Crystal; Case; Method; Remark; Transition-state Bader charge of the reacting Ru atom [e]; Transition-state Bader charge of the reacting Al atom [e]; Transition-state Bader charge of the reacting C atom [e]
bare Ru(0001) surface; "reaction AlMe3 → AlMe2* + Me* (AlMe3 = trimethylaluminium) at a full inhibitor layer of aniline (bound by aniline → C6H6N* + ½ H2; 1.9 per nm²), less one molecule per cell,, 1.57 nm² supercell"; r2SCAN+rVV10; other bonds change too; 0.06; 1.94; -0.31